Crystal & Symmetry & Theory & Result \\
\hline
Li$_{3}$Ga$_{3}$As$_{4}$O$_{12}$ & P2$_{1}$2$_{1}$2 & HSE & computed bandgap 5.0 eV \\
CuAl$_{2}$Sn$_{2}$As$_{5}$ & C2 & HSE & computed smallest direct gap 0.94 eV; computed E$_{gap}$ with SO coupling 0.87 eV \\
Zn3BeSe4 & P-43m & HSE & computed bandgap 3.0 eV \\
CdSn$_{2}$As$_{2}$ & R$\bar{3}$m & r2SCAN+rVV10 & V/N 24 Å3/atom \\
Hg$_{3}$Zn$_{2}$Be$_{5}$Te$_{10}$ & C222 & G0W0 from r2SCAN (with r2SCAN's spin-orbit coupling added) & computed G0W0+SOC direct band gap 2.10 eV; computed E$_{g}$,dir − E$_{g}$ (G0W0+SOC) 0.05 eV \\
CuAu$_{2}$O$_{4}$ & I4$_{1}$/a & r2SCAN+U+rVV10 & mass density 10.48 g/cm^3; E$_{hull}$ (compound itself excluded from the hull) -8 meV/atom \\
Ag$_{2}$Sb$_{2}$O$_{7}$ & Fd$\bar{3}$m & r²SCAN & V/N 12 Å3/atom \\
Ti8VB18 & P6/mmm & GGA-PBEsol & mass density 4.66 g/cm^3; E$_{hull}$ (compound itself excluded from the hull) 2 meV/atom; DOS at E$_{F}$ 0.19 per eV per atom \\